DFT results

Compound & Space group & Case & Functional & Remark & Result & experimental value \\
\hline
Ca2Pd3Al4Ge & P-4m2 & - & r2SCAN & - & unit cell dimension a 4.231 angstrom; c 10.64 angstrom & - \\
Ni6Zn2Ge & P-62m, no. 189 & O_i[0], 27-atom cell & LDA & - & average DOS within approximately ±0.4 eV of the Fermi level 0.850 states/eV per atom & - \\
ErSCl & Pmmn & sheet, 1 layer & HSE06+D3(BJ) & - & conduction band minimum below the vacuum level 3.78 eV & - \\
CaLa2Pt2PdSn3(110) surface & Amm2, no. 38 & 7.9 Å film & HISS & - & theoretical bandgap energy 0.00 eV & - \\
InPO4 & I4_1/amd, no. 141 & V_In[0], 36-atom cell & HSE06 & - & theoretical widest DOS gap near the Fermi level EF 3.032 eV; theoretical occupied-unoccupied gap 0.000 eV; net μ_spin per cell 3 μB; max. atomic spin moment ms 0.414 μB & undoped InPO4 (orthorhombic, Cmcm): band gap 4.5 eV \\
Cd8S5Te3 & Cm, no. 8 & V_S[0] (site 2 of 5), 32-atom cell & Hartree-Fock & - & theoretical widest DOS gap near the Fermi level EF 6.689 eV; theoretical occupied-unoccupied gap 6.689 eV & - \\
Zn6S3Se2Te & P3m1, no. 156 & - & HSE06 & - & theoretical widest DOS gap near the Fermi level EF 1.190 eV; theoretical occupied-unoccupied gap 1.190 eV & - \\
MgV5Ru6(001) surface & Immm, no. 71 & 18.9 Å film & HSE12s & - & work function φ 4.91 eV & - \\
Lu2TlF7 & Cmmm, no. 65 & - & HSE06 & - & volume 16.8 Å³ per atom & - \\
Co2Te2ClBr & Pmm2, no. 25 & Te_Co[0] (next to 2 Br and 4 Te), 24-atom cell & r2SCAN+rVV10 & doubtful & average DOS within approximately ±0.4 eV of the Fermi level 0.378 states/eV per atom; net μ_spin per cell 1.502 μB & - \\
triclinic La2W2O9 & - & Y_La (site 1 of 2), 1 in 4 & r2SCAN+D3(BJ) & - & substitution energy 0.59 eV & - \\
K3OBr(100) surface & P4/mbm, no. 127 & 18.2 Å film & r2SCAN+D3(BJ)-ATM & - & valence band maximum below the vacuum level 1.50 eV & - \\